First-principles data

r²SCAN predicts that rhombohedral YRb3I6 (space group R-3, No. 148) has a mass density of 3.574 g/cc, a mean distance to the closest neighbouring atom of 3.230 Å, a lattice parameter along the a axis of 9.188 Å, a unit-cell edge length c of 21.10 Å and an avg. 1NN shell distance (I site) of 3.040 Å.
GGA-PBEsol gives monoclinic Mg6Ca3Sr2Ba (space group C2/m, No. 12) a formation energy per atom of -0.1 eV per atom.
PET-OMAD-S (machine-learned potential) gives monoclinic AlGaIn2Sb4 (space group Cm, No. 8) a minimum optical phonon frequency ω_min at the Γ point (imaginary modes negative) of 40.09 cm^-1.
PBEsol+SOC predicts that orthorhombic AgPdC4N4 (space group Cmcm, No. 63) has a N(E) within ~0.4 eV of E_F of 0.272 states/eV per atom.
r2SCAN+SOC predicts that rhombohedral Cu3HfSe3S (space group R3m, No. 160) has an atomic volume of 23 Å³/atom.
r²SCAN predicts that rhombohedral CuGePO (space group R3m, No. 160) has a theoretical VBM–CBM gap of 0.6 eV.
HSE predicts that ScZrN (space group P-6m2) (-1.5% biaxial strain in the (11-20) plane) (remark: without LO-TO splitting) has a highest Γ-point phonon frequency of 587 cm^-1.
r²SCAN predicts that PdV (space group Pm-3m) has a formation energy per atom of -0.1 eV per atom.
PBEsol0 predicts that tetragonal BeSe (beryllium selenide) (space group P42/mnm, No. 136) has an atomic volume of 18 Å³/atom.
GGA-PBEsol predicts that tetragonal Al2Ru3W (space group P4/mmm, No. 123) has a N(E) within ~0.4 eV of E_F of 0.535 states/eV per atom.
r2SCAN+D4 predicts that SrCdO2 (space group P3121) has a CBM effective mass of 0.38 m₀.
HSE predicts that tetragonal HfGeP (space group P4/nmm, No. 129) has a formation energy per atom of -0.8 eV per atom.